compound; symmetry; system; method; remark; result
substitutional P on the Rh site 0.5 Å below the Si-terminated (011) surface of MnP-type RhSi; -; phosphorus atom shifts off its nominal site on relaxing, crystal axes b < a < c; rev-vdW-DF2; this method missed its lab check on pure metals; substitution energy E_sub with PH3 gas minus 3/2 H2 as the P reservoir and solid Rh as the Rh reservoir 1.19 eV
amorphous form of InGaZnO4; -; "O atom (bonded to 1 In, 2 Ga and 1 Zn; 2.59 Å from the defect) at interstitial H (charge -1; as H on metal; nearest metals Zn at 1.6 Å, Zn at 1.7 Å, In at 3.2 Å, In at 3.2 Å and Ga at 3.3 Å)"; HSE06 on r2SCAN geometries; "such values missed their lab check; a learned potential made the glass; usually not the lowest form at this charge"; ¹⁷O C_Q -1.97 MHz
atomic O adsorbed on Si-terminated tetragonal MoSi2(112) precovered with 14.5 O per nm²; -; in-plane cell area 1.24 nm²; rev-vdW-DF2; "the surface itself rearranges; the layer has a lower arrangement that the search missed; may include a further rebuilding of the surface"; "q_ads (Bader) -1.56 e; Δφ on adsorption 0.07 eV; top harmonic vibrational frequency of the adsorbed species 656 1/cm"
zinc-blende indium monophosphide; -; indium vacancy (V_In), net spin moment: 1 μB for charge -2, 0 μB for charge -3; HISS + one-dimensional multiphonon theory with HSE06 coupling; "from an extrapolated curve; other routes probably dominate; such values missed their lab check badly, and real capture can be far faster"; direct multiphonon-emission cross section for valence-band hole capture at 300 K, q = -3 6.1e-22 cm²
reaction RuF4* → RuF3* + F* on Al-terminated RuAl(100) precovered with 5.6 CH3 per nm²; -; in-plane cell area 1.07 nm²; RPBE//rev-vdW-DF2; "this method puts whole depositions too far uphill; the layer rearranges into a higher form than its reference, and a lower one may exist"; reaction energy with each species adsorbed separately -1.45 eV
an isolated pair of neutral Fe and Cd atoms; -; lowest electronic state found, spin-unrestricted; scalar-relativistic Hartree-Fock; unlike r2SCAN's; "net number of unpaired spins at a separation of 0.6 Å 2; net number of unpaired spins at a separation of 0.7 Å 2; net number of unpaired spins at a separation of 0.8 Å 2; net number of unpaired spins at a separation of 0.9 Å 2; net number of unpaired spins at a separation of 1.3 Å 6; net number of unpaired spins at a separation of 1.4 Å 6"
*WOF4 → *WF4 + *O on t-WSi2(112) (tetragonal phase, Si-terminated); -; -; harmonic transition-state theory on RPBE//rev-vdW-DF2; "a lower path, on which other bonds change too, may exist; only an estimate, as no saddle converged"; "log10 k_fwd (s⁻¹) at 200 °C -8.8; log10 k_fwd (s⁻¹) at 300 °C -5.2; log10 k_fwd (s⁻¹) at 400 °C -2.7; log10 of the reaction probability per incident gas molecule at 300 °C -21.7"
pristine W(110); -; "reaction [C3H9O3Si]* + HfCl4 → Cl* + [C3H9O3Si]HfCl3* at a full inhibitor layer of trimethoxy(phenyl)silane (bound by SiPh(OMe)3 → SiC9H13O3* + ½ H2; 1.3 per nm²), A = 1.48 nm², P = 10 Pa"; transition-state theory on r2SCAN+rVV10; "not checked against measurements; a lower path may exist; from a constrained structure, not a true saddle; the top may be a constrained point on the way into the layer; with estimated vibrations"; "log10 of the pre-exponential factor for the reaction from the adsorbed state in s⁻¹ at 250 °C 13.5; base-10 logarithm of the unimolecular rate constant from the adsorbed state in s⁻¹ at 250 °C 5.7"
reaction IrCl(CO)3(g) + 1/4 N2H4(g) → Ir(s) + 3 CO(g) + 1/4 N2(g) + HCl(g); -; -; ωB97M-V with measured sublimation enthalpies; this method missed its lab check; reaction enthalpy at 298 K 0.85 eV
second transition state in the aqueous cleavage of the Si-O bond of Si(OH)F2-OSiH3 (a cluster model of SiO2) by water (helped by acetic acid); -; "3 further explicit waters, etchant at 1 mol/L, associative path; at this point: 2 H transfers"; ωB97M-V/SMD//B3LYP-D4; -; "WBI of the Si–O bond to the leaving group 0.66; central Si atomic charge (IAO) 1.97 e; intrinsic atomic orbital (IAO) charge of the departing oxygen -1.01 e"
hexagonal barium zirconium selenide; P6_3/mmc; r2SCAN-optimized geometry; LAK; "without dispersion, so weakly bound layers or chains may lie too far apart; its Fermi surface is small, so slight doping could change this greatly; it has a gap, or nearly one, in some functional, so may be no metal"; "resistivity–mean free path product for transport along a, constant-λ approximation 2570 ×10⁻¹⁶ Ω m²; ρ₀λ product along c (constant mean free path approximation) 5280 ×10⁻¹⁶ Ω m²; ρ×λ figure of merit (constant mean free path, from the isotropic average of the conductivity tensor) 3110 ×10⁻¹⁶ Ω m²"
gas-phase dissociation Ta(NtBu)F⁻ → Ta(NtBu)⁻ + F; -; -; ωB97M-V//ωB97X-D3(BJ); not checked against measurements; D(0 K) 7.09 eV
otherwise hydrogen-covered silicon (001)-(2×1) surface with SB steps in the rebonded configuration; -; reaction SiH3Cl(g) → SiH3* + Cl* (dissociative adsorption) at two neighbouring rebonded atoms at a step's foot (bare Si and bare Si), A = 4.73 nm² per surface cell; HSE06-D3(BJ)//r2SCAN+rVV10; not checked against measurements; "adsorption energy before reaction, E(adsorbed) − E(separated) -0.42 eV; energy of reaction, from isolated reactants to product -2.72 eV"
orthorhombic HfO2 (Pbcn, nonpolar) with cation substitution levels of 3.12% La and 3.12% Al and a compensating O-site vacancy fraction of 1.56%; -; relaxed lattice parameters and positions (zero stress), one Hf30LaAlO63 SQS, no configurational averaging; r2SCAN+rVV10; not checked against measurements; ΔE vs. Pca2_1 66.7 meV per formula unit
TaCp(NH)(CO)2 adsorbed on N-terminated ε-TaN(10-11); -; -; rev-vdW-DF2; some starts fell apart, so it may be short-lived; "q_ads (Bader) -2.53 e; Δφ on adsorption at 1.96 nm² per adsorbate -0.21 eV; top harmonic vibrational frequency of the adsorbed species 3393 1/cm"
gas-phase dissociative electron attachment e⁻ + SbMe2(NCO) → SbMe(NCO)⁻ + CH3; -; -; ωB97M-V//ωB97X-D3(BJ); not checked against measurements; 0 K thermochemical threshold energy 1.01 eV
gas-phase ion-pair dissociation e⁻ + SnF(OH)2 → Sn(OH)2⁺ + F⁻ + e⁻; -; -; ωB97M-V//ωB97X-D3(BJ); not checked against measurements; 0 K thermochemical threshold energy 9.01 eV
initially bare TiN(100), after adsorbing 1.4 Br per nm²; -; reaction 1/2 Br2(g) → Br(surface), 0.71 nm² cell; r2SCAN+rVV10; not checked against measurements; ΔEr averaged over coverage from 0 to this value -2.54 eV
bare (100)-oriented MgO substrate; -; etch step CH2F2(g) → CH2F (on 1 Mg and 1 O) + F (on 1 Mg) (CH2F2 breaking its C-F bond), simulation cell of 1.41 nm²; r2SCAN+rVV10; not checked against measurements; "forward barrier from the adsorbed state 2.29 eV; transition-state energy relative to the separated reactants 1.85 eV; reverse activation energy 2.51 eV; effective activation energy Ea,eff (greatest rise from any state to any later state) 2.29 eV"
isolated system of one neutral lithium atom and one neutral titanium atom; -; lowest state found, φ defined by V(r) = (Z_1Z_2e²/4πε_0r)φ(r); scalar-relativistic r2SCAN; not checked against measurements; "Coulomb screening factor for atoms 0.07 Å apart 0.622; Coulomb screening factor for atoms 0.1 Å apart 0.527; Coulomb screening factor for atoms 0.125 Å apart 0.465; Coulomb screening factor for atoms 0.15 Å apart 0.415; Coulomb screening factor for atoms 0.2 Å apart 0.336; Coulomb screening factor for atoms 0.25 Å apart 0.271"
water-induced Si–H scission in the Si model cluster SiH2(SiH3)-H under aqueous conditions; -; extra explicit H2O: 3, medium: pure water, mechanism: direct with no adduct; DLPNO-CCSD(T)/CBS//B3LYP-D4 plus ωB97M-V/SMD solvation; this method missed its lab check; "ΔG‡ at 25 °C (maximum rise in G from the reactants or any prior minimum) 145.9 kJ mol⁻¹; log10 of the reaction rate per bond in 1/s from the Eyring equation for pure water at 25 °C -12.8"
α-quartz SiO2; P3221; S on O's site next to Zr on Si's site, charge 0, atom: Zr with 3 O at 1.93 to 1.94 Å and 1 S at 2.40 Å, part of the defect; r2SCAN ΔSCF; such values missed their lab check, which had only other elements; "Zr 3d core-level shift with respect to Zr_Si in the 0 charge state -0.29 eV; initial-state contribution to the Zr 3d core-level shift relative to substitutional Zr on the Si site in charge state 0 0.09 eV; Zr 3d XPS shift due to final-state effects (referenced to zirconium substituting for silicon in the 0 charge state) -0.38 eV"
the gas-phase reaction ZrCl4(NCMe) → ZrCl4 + MeCN; -; NCMe: acetonitrile; a collision-limit estimate on ωB97M(2)//PBE0-D3(BJ); not checked against measurements; "common logarithm of an upper bound on the high-pressure-limit rate constant in s⁻¹ at 200 °C 9.5; common logarithm of an upper bound on the high-pressure-limit rate constant in s⁻¹ at 300 °C 10.8; common logarithm of an upper bound on the high-pressure-limit rate constant in s⁻¹ at 400 °C 11.7"
oxygen vacancy (V_O) close to the interface between amorphous HfO2 and amorphous In2O3; -; 2.0 Å into the amorphous HfO2 from interface 1, total charge 0, reaction: the O vacancy + H2 → 2 H on its cations; HSE06 + transition-state theory with a kT/h prefactor; "one path at one site in one model; the H2 is bound to the site; more than one step, with one saddle converged; not checked against measurements"; "log10 of the ZPE-corrected reverse rate constant in s⁻¹ at 125 °C -2.3; log10 of the ZPE-corrected reverse rate constant in s⁻¹ at 400 °C 4.1"
rhombohedral lanthanum aluminium oxide; -; oxygen vacancy (V_O), most stable configuration of each charge state; r2SCAN; "rough, as the host's stress is far from linear; not checked against measurements"; "Ω_rel for q = +2 with EF at the valence-band maximum 0.2 Å³; relaxation volume of the defect with charge +2, electron chemical potential at the CBM -1.7 Å³; slope of defect formation energy vs. (001) biaxial tensile strain, charge state +2, Fermi level at VBM 12 meV/%; strain sensitivity of the defect formation energy under [100] uniaxial tensile stress, signed minimum over orientations (q = +2, Fermi level at VBM) -5 meV/%; upper limit over orientations of the formation energy vs. tensile strain slope, uniaxial stress along [100], charge +2, Fermi energy at the valence band edge 7 meV/%"
individual Zn atom on free-standing graphene with a pore-6 defect (six atoms of one ring removed), its 6 edge atoms each decorated with a single F; -; -; RPBE on r2SCAN+rVV10 geometries; the same calculation in r2SCAN+rVV10 missed its lab check; "energy at the top of the pass-through barrier, relative to the atom far from the sheet 4.24 eV; transition-state energy for passing through the sheet, relative to an adatom on the pristine sheet 4.14 eV"
aluminium nitride; P6_3mc; γ-line for a rigid shift of 1/3[-12-10] on the (10-10) plane, p-type with p = 10×10²⁰ /cm³, glide between planes spaced 1.79 Å; r2SCAN; -; magnitude of the slip vector 3.107 Å
β-trisilicon tetranitride; -; oxygen-hydrogen pair (O_i–H_i), charge 0, spin 1/2, about C1 symmetry, nucleus: O with 1 H at 0.97 Å, part of the defect and with the most spin; HSE06; this charge is never the stable one; "smallest-magnitude principal value of the ¹⁷O hyperfine tensor 47.3 MHz; ¹⁷O A-tensor eigenvalue of intermediate magnitude 48.2 MHz; ¹⁷O principal hyperfine coupling constant (largest in magnitude) -268 MHz; core contribution to the ¹⁷O Fermi contact term 89.7 MHz"
the gas-phase dissociation SiMe2(NiPr2) → SiMe2 + NiPr2; -; -; B2GP-PLYP-D3(BJ)//ωB97X-D3(BJ); not checked against measurements; 0 K bond dissociation energy 2.85 eV
reaction Ti(N(CH3)2)3Cp(g) + 3 Al(CH3)3(g) → Al3Ti(s) + 3 CH3NCH2(g) + 7 C2H4(g) + 7/2 H2(g); -; -; rev-vdW-DF2; this method missed its lab check, putting depositions too far uphill; "ΔE_elec of reaction 8.80 eV; free energy of reaction, ΔGr, at 200 °C and a partial pressure of 1 bar for each gas 2.26 eV; free energy of reaction, ΔGr, at 300 °C and a partial pressure of 1 bar for each gas 1.08 eV; free energy of reaction, ΔGr, at 400 °C and a partial pressure of 1 bar for each gas -0.08 eV"
gaseous SiHClBrI; -; name: bromochloroiodosilane; binary-encounter-Bethe (BEB) theory on Hartree-Fock orbitals with an ωB97M-V threshold; not checked against measurements; "total electron-impact ionization cross section Q_ion(70 eV) 14.7 Å²; total electron-impact ionization cross section Q_ion(100 eV) 13.8 Å²; total electron-impact ionization cross section Q_ion(200 eV) 10.3 Å²; total electron-impact ionization cross section Q_ion(500 eV) 5.72 Å²; total electron-impact ionization cross section Q_ion(1000 eV) 3.39 Å²"
amorphous oxide with a metal composition of In:Ga:Zn = 1:3:6; -; "O atom (neighbours Zn at 2.01 Å (which has 3 O), In at 2.07 Å (5 O), In at 2.08 Å (5 O); 3.13 Å from the defect) at an O vacancy holding one H (charge -1; as H on metal; the missing O was bonded to 1 Ga and 3 Zn; nearest metals Ga at 1.7 Å, Zn at 2.0 Å, Zn at 2.7 Å, Zn at 3.1 Å and Zn at 3.2 Å)"; LAK on r2SCAN geometries; "such values missed their lab check; a learned potential made the glass; it may ionize in a larger cell; metals trap two of the electrons, and in HSE06 such forms are almost never as stable as charge +1"; "¹⁷O C_Q 4.86 MHz; EFG tensor asymmetry 0.57"